With r2SCAN+rVV10, we obtain for V5Te8 in C2/m an average interband ε_2 from 800 to 2500 nm of 12.8, an average 700–1350 nm optical absorption per particle volume for a small spherical nanoparticle in water of 4.5 μm² per μm³ and an average 400–700 nm optical absorption per particle volume for a small spherical nanoparticle in water of 11.2 μm² per μm³.
Calculations on Sc3Ir2Cu in No. 164 with r2SCAN yield an average interband ε_2 from 800 to 2500 nm of 34.5, an average 700–1350 nm optical absorption per particle volume for a small spherical nanoparticle in water of 5.4 μm² per μm³ and an average 400–700 nm optical absorption per particle volume for a small spherical nanoparticle in water of 21.6 μm² per μm³.
Calculations on TmNiGe in No. 62 with r2SCAN yield an average interband ε_2 from 800 to 2500 nm of 18.1, an average 700–1350 nm optical absorption per particle volume for a small spherical nanoparticle in water of 7.3 μm² per μm³ and an average 400–700 nm optical absorption per particle volume for a small spherical nanoparticle in water of 15.8 μm² per μm³.
With r2SCAN, we obtain for SrScPt in No. 129 an average interband ε_2 from 800 to 2500 nm of 21.5, an average 700–1350 nm optical absorption per particle volume for a small spherical nanoparticle in water of 6.4 μm² per μm³ and an average 400–700 nm optical absorption per particle volume for a small spherical nanoparticle in water of 29.5 μm² per μm³.
Calculations on Sc2Sn5 in No. 59 with r2SCAN yield an average interband ε_2 from 800 to 2500 nm of 54.5, an average 700–1350 nm optical absorption per particle volume for a small spherical nanoparticle in water of 3.6 μm² per μm³ and an average 400–700 nm optical absorption per particle volume for a small spherical nanoparticle in water of 12.6 μm² per μm³.
With r2SCAN, we obtain for V2Mn3Al in P-3m1 an average interband ε_2 from 800 to 2500 nm of 23.5, an average 700–1350 nm optical absorption per particle volume for a small spherical nanoparticle in water of 5.7 μm² per μm³ and an average 400–700 nm optical absorption per particle volume for a small spherical nanoparticle in water of 10.6 μm² per μm³.
Calculations on Ca6Zn2In in No. 189 with r2SCAN+rVV10 yield an average interband ε_2 from 800 to 2500 nm of 37.3, an average 700–1350 nm optical absorption per particle volume for a small spherical nanoparticle in water of 5.9 μm² per μm³ and an average 400–700 nm optical absorption per particle volume for a small spherical nanoparticle in water of 36.4 μm² per μm³.
Calculations on Sc3SiTe2 in No. 164 with r2SCAN yield an average interband ε_2 from 800 to 2500 nm of 6.3, an average 700–1350 nm optical absorption per particle volume for a small spherical nanoparticle in water of 5.6 μm² per μm³ and an average 400–700 nm optical absorption per particle volume for a small spherical nanoparticle in water of 16.3 μm² per μm³.
With r2SCAN+rVV10, we obtain for Hf2Pt3 in No. 139 an average interband ε_2 from 800 to 2500 nm of 20.2, an average 700–1350 nm optical absorption per particle volume for a small spherical nanoparticle in water of 9.5 μm² per μm³ and an average 400–700 nm optical absorption per particle volume for a small spherical nanoparticle in water of 11.3 μm² per μm³.
Calculations on Sc2GeN in No. 194 with r2SCAN yield an average interband ε_2 from 800 to 2500 nm of 26.6, an average 700–1350 nm optical absorption per particle volume for a small spherical nanoparticle in water of 5.5 μm² per μm³ and an average 400–700 nm optical absorption per particle volume for a small spherical nanoparticle in water of 16.7 μm² per μm³.
With r2SCAN, we obtain for HfTa3C2 in No. 164 an average interband ε_2 from 800 to 2500 nm of 26.4, an average 700–1350 nm optical absorption per particle volume for a small spherical nanoparticle in water of 5.49 μm² per μm³ and an average 400–700 nm optical absorption per particle volume for a small spherical nanoparticle in water of 12.8 μm² per μm³.
Calculations on Y2SbSe in No. 59 with r2SCAN yield an average interband ε_2 from 800 to 2500 nm of 2.8, an average 700–1350 nm optical absorption per particle volume for a small spherical nanoparticle in water of 19.4 μm² per μm³ and an average 400–700 nm optical absorption per particle volume for a small spherical nanoparticle in water of 11.7 μm² per μm³.
Calculations on Hf2Zr3N4 in No. 164 with r2SCAN yield an average interband ε_2 from 800 to 2500 nm of 46.1, an average 700–1350 nm optical absorption per particle volume for a small spherical nanoparticle in water of 5.0 μm² per μm³ and an average 400–700 nm optical absorption per particle volume for a small spherical nanoparticle in water of 32.0 μm² per μm³.
Calculations on Co2TiSi in No. 225 with r2SCAN yield an average interband ε_2 from 800 to 2500 nm of 9.1, an average 700–1350 nm optical absorption per particle volume for a small spherical nanoparticle in water of 3.03 μm² per μm³ and an average 400–700 nm optical absorption per particle volume for a small spherical nanoparticle in water of 4.0 μm² per μm³.
With r2SCAN, we obtain for SrMgPd in No. 14 an average interband ε_2 from 800 to 2500 nm of 35.9, an average 700–1350 nm optical absorption per particle volume for a small spherical nanoparticle in water of 5.5 μm² per μm³ and an average 400–700 nm optical absorption per particle volume for a small spherical nanoparticle in water of 34.8 μm² per μm³.
With r2SCAN, we obtain for H-phase Ti2CS an average interband ε_2 from 800 to 2500 nm of 36.9, an average 700–1350 nm optical absorption per particle volume for a small spherical nanoparticle in water of 6.4 μm² per μm³ and an average 400–700 nm optical absorption per particle volume for a small spherical nanoparticle in water of 18.8 μm² per μm³.